{"formula": "Ti₈V₄Pd₃Au", "sg": "Cm", "xc": "HSE12s", "remark": "doubtful: it includes the strain energy of another functional's geometry", "ΔH_mix relative to Ti₂VAu (Ama2) and Ti₂VPd (Ama2) [meV/atom]": -2.188}
{"formula": "Ti4V2PdAu", "sg": "Pm", "xc": "PET-OMAD-S (machine-learned potential)", "ΔH_mix relative to Ti₂VAu (Ama2) and Ti₂VPd (Ama2) [meV/atom]": 1.302}